Computed values

Ti2S (P63/mmc) / optB86b-vdW / enthalpy of formation -1.09 eV atom⁻¹
In4PAsSb2 (Pmm2) / r2SCAN / lowest zone-center optical phonon frequency (negative if imaginary) 37.00 1/cm
HgScAu2Si2 (No. 187), +3% (0001) biaxial strain / HLE17 / DOS near EF (about ±0.2 eV) 0.331 states/eV per atom
Ba2ScBiO6 (No. 148) / MACE-MPA-0+D3(BJ) (machine-learned potential) (remark: without LO-TO splitting) / highest-frequency Γ mode without LO–TO splitting 702 1/cm
BePb3S2Te2 (No. 160) / HSE06 / calculated VBM–CBM gap 0.92 eV
SrAg2PbS4 (No. 121) / WC (remark: without LO-TO splitting) / highest-frequency Γ mode without LO–TO splitting 320 1/cm
Be2ZnSe3 (No. 9) / r2SCAN / enthalpy of formation -0.90 eV atom⁻¹
Ti3SnH (Pm-3m) / BEEF-vdW / calculated VBM–CBM gap 0.00 eV